First-principles data

- YbAg5 [F-43m]: r²SCAN Young's modulus 71 GPa